formula; symmetry; method; remark; result
monoclinic Au2Cu3La2; C2/m, No. 12; r²SCAN; -; "real part of the dielectric function at 633 nm -8.6; ε_2 at 633 nm 13"
orthorhombic InNaOSe; Pmc2_1, No. 26; r²SCAN; -; "absolute value of the nuclear quadrupole coupling constant of indium 145 MHz; highest nuclear quadrupole resonance frequency of indium 24.2 MHz; principal EFG component V_zz at the O site 7.05 ×10²¹ V/m²; EFG asymmetry parameter η at the O site 0.93; absolute value of the nuclear quadrupole coupling constant of oxygen 4.36 MHz; highest nuclear quadrupole resonance frequency of oxygen 1.17 MHz"
tetragonal RuTiHf2; P4/mmm, No. 123; r²SCAN; -; "number of electrons in occupied 5d states per Hf atom 3.0; barycentre of the filled part of the Hf 5d band referenced to the Fermi energy -2.09 eV; number of electrons in occupied 3d states per Ti atom 2.9; barycentre of the filled part of the Ti 3d band referenced to the Fermi energy -1.07 eV; number of electrons in occupied 4d states per Ru atom 7.4; barycentre of the filled part of the Ru 4d band referenced to the Fermi energy -2.71 eV"
monoclinic SnAu8Ag2; C2/m, No. 12; r²SCAN; -; formation enthalpy -0.03 eV per atom
tetragonal Ru4MgY5; P4/mmm, No. 123; r²SCAN; -; volume per atom 21.4 Å3/atom
orthorhombic Y4Te3Se; Cmmm, No. 65; r²SCAN+rVV10; -; maximum ρλ over the transport axes 40.4 ×10⁻¹⁶ Ω m²
tetragonal Cu2YKO4; P4/mmm, No. 123; r²SCAN+U; -; computed bandgap energy 0.90 eV
tetragonal AuPt2Sc2; P4/mbm, No. 127; r²SCAN; -; "L* value 76; color coordinate a* 2; colour coordinate b* 4; C* 5"
RbTlFeCl5; C2/c; r²SCAN+U+rVV10; -; magnetization M 0.00 μ_B/atom
hexagonal Co4PrB; P6/mmm, No. 191; r²SCAN; 4f moments left out; "relative change in magnetic moment per unit volumetric strain, (dM/M)/(dV/V) 1.46; bulk modulus (K) 149 GPa"
tetragonal Ga4ZrSc2; I4/mmm, No. 139; r²SCAN; -; "Ga–Ga nearest-neighbor distance 2.57 angstrom; first-neighbor distance r(Sc–Ga) 2.82 angstrom; first-neighbor distance r(Zr–Ga) 2.87 angstrom"
C8H9F8N4NiP; C2/c; r²SCAN+rVV10; -; "number of electrons in occupied 3d states per Ni atom 8.2; centroid of the occupied Ni 3d PDOS (E_VBM = 0) -1.78 eV; number of electrons in occupied 2p states per C atom 2.4; centroid of the occupied C 2p PDOS (E_VBM = 0) -5.38 eV; number of electrons in occupied 3p states per P atom 0.8; centroid of the occupied P 3p PDOS (E_VBM = 0) -8.07 eV"